| Formula | System | Method | Remark | F 1s BE (vs. E_vac of the adsorbate-free surface, one-point calibration to experiment) [eV] |
|---|---|---|---|---|
| bare monoclinic HfO2(-111) | F atom (bonded to C; one of 6 alike) of intact adsorbed octafluorocyclobutane, coverage 0.76 per nm² | r²SCAN ΔSCF on r²SCAN+rVV10 geometries | its lab check passed, but had no case like this | 694.44 |
| hydroxylated α-Al2O3(0001), with 15.3 bridging OH per nm² | F atom (in a molecule with no bond to the surface; bonded to C; one of 6 alike) of intact adsorbed hexafluoroacetylacetone (enol), coverage 0.73 per nm² | r²SCAN ΔSCF on r²SCAN+rVV10 geometries | its lab check passed, but had no case like this; at best metastable, as a reacted form is lower; less sure, as electrons probably drifted into a level that the hole pulls down | 693.50 |
| low-cristobalite SiO2(101) with surface fluorine at an areal density of 4.9 nm⁻² | surface F atom (bonded to Si, and to Hf of the adsorbate; level with the adsorbate-free surface's top heavy atom) beside intact adsorbed HfCl4, adsorption density 0.61 nm⁻² | HSE06 ΔSCF on r²SCAN+rVV10 geometries | its lab check passed, but had no case like this | 693.66 |